First-principles data

Task: estimate the r2SCAN result for cubic Hf2FeAl3 in P4332.
Answer: net spin moment 0.00 Bohr magnetons per atom

Q: What does r2SCAN+rVV10 give for MoNi3As3 in P63mc?
A: The net spin moment is 0.00 Bohr magnetons per atom.

Q: What does r2SCAN+U give for monoclinic Ti2VO5 in Cc?
A: The net spin moment is 0.00 Bohr magnetons per atom.

Q: What does r2SCAN give for tetragonal Ti5N4 in I4/m (remark: the magnetic order is undecided)?
A: The net spin moment is 0.00 Bohr magnetons per atom.

Q: What does r2SCAN give for cubic LiTlGe7 in P-43m?
A: The net spin moment is 0.00 Bohr magnetons per atom.

Task: estimate the r2SCAN result for tetragonal Mn2Si3O8 in P-4.
Answer: net spin moment 0.00 Bohr magnetons per atom

Q: What does r2SCAN give for orthorhombic HfZr2O6 in Pca21?
A: The net spin moment is 0.00 Bohr magnetons per atom.

Q: What does r2SCAN+rVV10 give for Ba2Bi2OSe4 in P212121?
A: The net spin moment is 0.00 Bohr magnetons per atom.